DFT (r2SCAN) run on tetragonal Ru5CoTa2B2 [P4/mbm] finished: total magnetic moment per atom = 0.4 Bohr magnetons per atom
r²SCAN+U run on triclinic Mo4CoK4O15 [P-1] finished: total magnetic moment per atom = 0.0 Bohr magnetons per atom
DFT (r2SCAN) run on tetragonal IrCs4O5 [I4] finished: total magnetic moment per atom = 0.0 Bohr magnetons per atom
DFT (r2SCAN) run on tetragonal Rh2YEuB2N2 [P4mm] finished: total magnetic moment per atom = 0.8 Bohr magnetons per atom
DFT (r2SCAN) run on tetragonal Ni9CoFe2 [P4/mmm] finished: total magnetic moment per atom = 1.2 Bohr magnetons per atom
DFT (r2SCAN) run on Ti2Fe2Co2InGa [P-4m2] finished: total magnetic moment per atom = 0.0 Bohr magnetons per atom
r²SCAN+U run on monoclinic PuCuSrO5 [C2/c] finished: total magnetic moment per atom = 0.0 Bohr magnetons per atom
r²SCAN+rVV10 run on triclinic C9H12Cl2CuN4 [P-1] finished: total magnetic moment per atom = 0.0 Bohr magnetons per atom
DFT (r2SCAN) run on monoclinic Ir2Mn [Cm] finished: total magnetic moment per atom = 0.0 Bohr magnetons per atom
r²SCAN+rVV10 run on La3CTe [P21/m] finished: total magnetic moment per atom = 0.2 Bohr magnetons per atom
r²SCAN+U run on triclinic V5Li6O12 [P1] finished: total magnetic moment per atom = 0.3 Bohr magnetons per atom
DFT (r2SCAN) run on monoclinic Ag2CuSr8 [Cm] finished: total magnetic moment per atom = 0.1 Bohr magnetons per atom
DFT (r2SCAN) run on trigonal IrAgKF6 [P312] finished: total magnetic moment per atom = 0.0 Bohr magnetons per atom
r²SCAN+rVV10 run on monoclinic UNaK2Te4 [P2/m] finished: total magnetic moment per atom = 0.0 Bohr magnetons per atom
r²SCAN+rVV10 run on trigonal PaGaKBr6 [P-31c] finished: total magnetic moment per atom = 0.1 Bohr magnetons per atom
DFT (r2SCAN) run on triclinic Al11Cr4 [P-1] finished: total magnetic moment per atom = 0.0 Bohr magnetons per atom